DFT results

According to transition-state theory with Eckart tunneling on PW6B95-D3(BJ)//ωB97X-D3(BJ) (ωB97X-V for some structures), the gas-phase ligand exchange Mo((CH3)3CN)2(N(CH3)2)2 + AlH3 → MoH((CH3)3CN)2(N(CH3)2) + AlH2(N(CH3)2) (remark: not checked against measurements; in ωB97M-V at 300 °C it's limited by collisions, so only an upper bound; overstated, as the saddle lies below the reactants; the pair may be trapped as a complex) has a log₁₀ of the second-order rate constant (cm³ molecule⁻¹ s⁻¹) in the infinite-pressure limit at 100 °C of -9.4, a log₁₀ of the second-order rate constant (cm³ molecule⁻¹ s⁻¹) in the infinite-pressure limit at 200 °C of -9.3, a log₁₀ of the second-order rate constant (cm³ molecule⁻¹ s⁻¹) in the infinite-pressure limit at 300 °C of -9.3 and a log₁₀ of the second-order rate constant (cm³ molecule⁻¹ s⁻¹) in the infinite-pressure limit at 400 °C of -9.2.
According to HSE06 ΔSCF on r2SCAN geometries, a Ga atom (neighbours O at 1.86, 1.87, 1.88, 2.09 and 2.15 Å; nearest metal Zn at 2.90 Å; 2.61 Å from the defect) at interstitial H (charge +1; as a hydroxyl; nearest metals Ga at 2.4 Å, Zn at 2.6 Å, Zn at 2.6 Å, Ga at 2.6 Å and Zn at 2.7 Å) in a-Ga-Zn-O (cation ratio Ga:Zn = 1:1) (remark: not checked against measurements; a learned potential made the glass; without the cell's charged background, about 0.2 eV higher per unit of positive charge) has a Ga 2p core-level shift (CLS) from the mean Ga binding energy in the pristine film of 0.54 eV.
At the optB86b-vdW level, AbC/CbA-stacked SnSSe over ZrSe2 (S, Sn and Se planes from the bottom up) (site order bottom to top, uppercase = anion, coherently strained layers) (remark: not checked against measurements; rough, as the gap is nearly or fully closed; sensitive to the choice of valence shells) shows a stacking energy ΔE_stack relative to the AbC AcB registry of 84.77 meV per unit cell and an interlayer spacing d (between the facing atomic planes) of 3.600 Å.
According to r2SCAN+rVV10, the reaction Ge-Se + NH3 → Ge-NH2 + H-Se of one molecule with one Ge-Se bond in amorphous phase of GeSe (state: before adding the molecule, site: one bond picked for low ETS, r = 2.5 Å, attacked Ge coordination: 2 Se, leaving Se coordination: 2 Ge at 93° to the bond) (remark: a learned potential made the glass) has a QTAIM charge of the attacked Ge center of 0.72 e and a net Bader charge on the departing Se of -0.61 e.